Sn3Bi2 (#224); DFT-LDA (remark: doubtful: the k-mesh, or the interpolation on it, may be too coarse); density of states within about 0.2 eV of the Fermi energy: 0.314 states/eV per atom
La2FeTiS6 (#225), at 3 GPa; DFT (PBE) (remark: doubtful); density of states within about 0.2 eV of the Fermi energy: 0.211 states/eV per atom